Computed values

We ran r2SCAN on the (010) surface of CsCuHfTe₃ in No. 63 and found that its surface energy is 0.23 J/m2.
We ran r2SCAN on the (211) surface of Sc₃Ni₆Al₂ in No. 229 (spin polarization neglected) and found that its surface energy is 2.06 J/m2.
When the (001) surface of Gd₃Si₆N₁₁ in No. 100 is calculated with r2SCAN (remark: may be polar), the surface energy is 2.20 J/m2.
When the (2̄12) surface of Li₇AlNb₂O₁₀ in No. 1 is calculated with r2SCAN, the surface energy is 0.88 J/m2.
When the (112̄3) surface of ThB₂C in No. 166 is calculated with r2SCAN, the surface energy is 1.76 J/m2.
When the (100) surface of ordered Mg₀.₇₅Zn₀.₂₅O in No. 221 is calculated with r2SCAN+rVV10, the surface energy is 1.21 J/m2.
When the (101) surface of CsZn₄Al₅Te₁₂ in No. 1 is calculated with r2SCAN+rVV10 (remark: may be polar), the surface energy is 0.49 J/m2.
We ran r2SCAN on the (110) surface of Rh₃PdIn₄ in No. 139 and found that its surface energy is 1.19 J/m2.
When the (100) surface of ScTa₄C₄ in No. 87 is calculated with r2SCAN, the surface energy is 2.51 J/m2.
We ran r2SCAN on the (001) surface of CuHgSiPS₂ in No. 4 and found that its surface energy is 0.21 J/m2.
We ran r2SCAN on the (101) surface of AlThF₇ in No. 19 and found that its surface energy is 0.65 J/m2.
We ran r2SCAN+rVV10 on the (102) surface of Mg₈TcSn₇Sb₁₆ in No. 81 (remark: may be polar) and found that its surface energy is 0.63 J/m2.